- monoclinic lead aluminate (P21/m, #11), on the lattice of CaAl2O4: HSEsol calculated band gap 3.97 eV